crystal, case, theory, remark, thermodynamically stable charge state with EF at the valence band maximum of amorphous In2O3 [e], stable charge state with the Fermi level at the conduction band minimum of a-In2O3 [e]
"near-interfacial V_O defect with one N atom added, a-HfO2 on a-In2O3", 2.0 Å into the amorphous HfO2 from interface 1, TASK, one site in one model; shallow levels aren't counted; the passivant doesn't stay bonded at the defect; the defect moves or rebonds away from this site; includes a wider rearrangement of the stack; a more oxidized form may be more stable, 5, -1